amorphous SiO2 surface bearing 4.1 OH groups per nm², MoCl5 adsorbed on a full inhibitor layer of acetic acid (bound by AcOH + OH* → C2H3O2* + H2O; 3.4 per nm²), less one molecule per cell,, 1.45 nm² supercell, gas pressure 10 Pa by transition-state theory on optB88-vdW//r²SCAN+rVV10 (remark: not checked against measurements; one patch of a glass that a learned potential made; the slab has a lower form; with estimated vibrations) => log10 of the equilibrium fractional coverage of the molecular (non-dissociated) precursor state at 400 °C, ignoring its reactions -5.1
the reaction Sc(acac)* → Sc(CH3C(O)CHC(CH2)O)* + H* on Al/Sc-terminated Al3Sc(111), acac: acetylacetonate by optB88-vdW//rev-vdW-DF2 (remark: the same calculation in rev-vdW-DF2 missed its lab check) => barrier height from the adsorbed reactant to the transition state 0.79 eV
gas-phase dissociation AlMe2Et → AlMe2 + C2H5 by ωB97M-V//ωB97X-D3(BJ) (remark: not checked against measurements) => 0 K bond dissociation energy 3.36 eV
Cl-loss channel forming Hf(OH)⁻ in DEA to gaseous HfCl(OH) by B2GP-PLYP-D3(BJ)//ωB97X-D3(BJ) (remark: not checked against measurements; the spin-orbit correction may lower a closed shell slightly too much) => 0 K thermochemical threshold energy 5.36 eV
polar orthorhombic (Pca21) Hf0.5Zr0.5O2 with Ba on 3.12% of the cation sites and compensating vacancies on 1.56% of the O sites, stress-free, one quasi-random Zr16Hf15BaO63 cell, uniform polarization reversal with oxygen crossing the cation planes, through Pbcm by r²SCAN+rVV10 => mean distance moved by the anions relative to the cations 0.673 Å, effective charge per anion over the polarization reversal path -2.04 e
hydroxyl-terminated α-Al2O3(0001) at a bridging OH coverage of 15.3 nm⁻², surface O atom (bonded to 2 Al, and to B of the adsorbate; 0.1 Å above the adsorbate-free surface's top heavy atom; one of 2 alike) beside the adsorbed product of the step O-H* + O-BCl2* → (O)2BCl* + HCl (earlier: BCl3 binds at O-H and loses Cl as HCl), θ = 0.73 nm⁻² by r²SCAN+rVV10 (remark: the product may have lower forms) => minimum bond distance r_min(O–Al) 1.86 Å, largest bonded O–Al distance 1.99 Å, O–B(ads) bond length 1.37 Å
Cl/Ge(100)-(2×1) with Cl-Ge-Ge-Cl dimers, etch step (*Ge)2(*GeCl)GeCl + HF(g) → (*Ge)2(*GeCl)GeF + HCl(g) (HF replacing Cl), simulation box with 1.28 nm² in-plane area by HSE06-D3(BJ)//r²SCAN+rVV10 with a ωB97M-V cluster correction (remark: r2SCAN+rVV10 missed its lab check on barriers) => Ea (from the adsorbed state) 1.12 eV, E(TS) − E(separated reactants) 0.86 eV, backward barrier from the surface-bound products 0.61 eV, overall barrier height (greatest energy of any state above any preceding one, desorption steps included) 1.12 eV
CH3NH2* fragmentation step giving CH3* + NH2* on a CoAl(110) slab with an Al/Co mixed termination by harmonic transition-state theory on rev-vdW-DF2 (remark: this method missed its lab check on barriers) => log10 of the forward rate coefficient in s⁻¹ at 200 °C -7.0, log10 of the forward rate coefficient in s⁻¹ at 300 °C -3.4, log10 of the forward rate coefficient in s⁻¹ at 400 °C -0.9, log₁₀(k_−1/s⁻¹), reverse step, per site with θ = 1 for each reacting adsorbate, T = 300 °C -7.9, log10 γ at 300 °C, γ = reaction probability per gas-surface collision -11.2